Calculated properties

PBEsol ΔSCF on r2SCAN+rVV10 geometries predicts that a surface O atom (bonded to Si, and to Al of the adsorbate; 0.4 Å below the adsorbate-free surface's top heavy atom) beside the adsorbed product of the step O-AlCl2* + H2O → O-AlCl(OH)* + HCl (earlier: AlCl3 monomer binds at O-H and loses Cl as HCl) on (101)-oriented α-cristobalite SiO2 with a single-silanol surface concentration of 4.9 × 10¹⁴ cm⁻² (surface coverage 0.61 nm⁻²) (remark: its lab check passed, but had no case like this; the product may have lower forms) has a core-level O 1s binding energy (from the vacuum level of the adsorbate-free surface, calibrated to one measured line) of 537.10 eV and a core-level O 1s binding-energy shift (relative to the substrate's own line) of -0.84 eV.